Computed values

formula & space group & theory & result \\
\hline
ZnO & P3m1, trigonal & r²SCAN & highest longitudinal piezoelectric constant e 1.10 C/m²; maximum longitudinal piezoelectric coefficient d$_{33}$* 8.8 pC/N; maximum shear piezoelectric coefficient d 14.2 pC/N; unsigned hydrostatic piezo coefficient d$_{h}$ 0.0 pC/N; max. longitudinal piezo voltage constant g 90.2 mV m/N; highest thickness coupling coefficient k_t² 5.8 % \\
Al$_{2}$CaSiO$_{6}$ & C2, monoclinic & r²SCAN & highest longitudinal piezoelectric constant e 0.13 C/m²; maximum longitudinal piezoelectric coefficient d$_{33}$* 0.7 pC/N; maximum shear piezoelectric coefficient d 1.6 pC/N; unsigned hydrostatic piezo coefficient d$_{h}$ 0.1 pC/N; max. longitudinal piezo voltage constant g 9.3 mV m/N; highest thickness coupling coefficient k_t² 0.1 % \\
Nd$_3$FeO$_6$ & Cmc2$_1$ & r2SCAN+U and HSE06 & highest longitudinal piezoelectric constant e 0.21 C/m²; maximum longitudinal piezoelectric coefficient d$_{33}$* 2.4 pC/N; maximum shear piezoelectric coefficient d 5.9 pC/N; unsigned hydrostatic piezo coefficient d$_{h}$ 0.4 pC/N; max. longitudinal piezo voltage constant g 18.6 mV m/N; highest thickness coupling coefficient k_t² 0.2 % \\
NbLi$_{3}$O$_{4}$ & Pmn2$_{1}$, orthorhombic & r²SCAN & highest longitudinal piezoelectric constant e 1.30 C/m²; maximum longitudinal piezoelectric coefficient d$_{33}$* 43.0 pC/N; maximum shear piezoelectric coefficient d 45.1 pC/N; unsigned hydrostatic piezo coefficient d$_{h}$ 14.0 pC/N; max. longitudinal piezo voltage constant g 331 mV m/N; highest thickness coupling coefficient k_t² 28.4 % \\
CuFeS2 & I-42d & r2SCAN and HSE06 & highest longitudinal piezoelectric constant e 0.01 C/m²; maximum longitudinal piezoelectric coefficient d$_{33}$* 0.2 pC/N; maximum shear piezoelectric coefficient d 2.5 pC/N; unsigned hydrostatic piezo coefficient d$_{h}$ 0.0 pC/N; max. longitudinal piezo voltage constant g 1.3 mV m/N; highest thickness coupling coefficient k_t² 0.0 % \\
CsCaN$_{3}$O$_{6}$ & R3, rhombohedral & r²SCAN & highest longitudinal piezoelectric constant e 0.09 C/m²; maximum longitudinal piezoelectric coefficient d$_{33}$* 2.6 pC/N; maximum shear piezoelectric coefficient d 4.9 pC/N; unsigned hydrostatic piezo coefficient d$_{h}$ 0.4 pC/N; max. longitudinal piezo voltage constant g 59.0 mV m/N; highest thickness coupling coefficient k_t² 0.4 % \\
K$_{3}$SbSe$_{4}$ & R3c, rhombohedral & r2SCAN+rVV10 and r2SCAN & highest longitudinal piezoelectric constant e 0.43 C/m²; highest thickness coupling coefficient k_t² 11.0 %; maximum effective transverse piezoelectric coefficient e$_{31}$,f 0.64 C/m² \\
MoZrGaO$_{6}$ & P4$_{2}$nm, tetragonal & r2SCAN+U and HSE06 & highest longitudinal piezoelectric constant e 2.07 C/m²; maximum longitudinal piezoelectric coefficient d$_{33}$* 11.0 pC/N; maximum shear piezoelectric coefficient d 29.1 pC/N; unsigned hydrostatic piezo coefficient d$_{h}$ 1.1 pC/N; max. longitudinal piezo voltage constant g 11.6 mV m/N; highest thickness coupling coefficient k_t² 1.3 % \\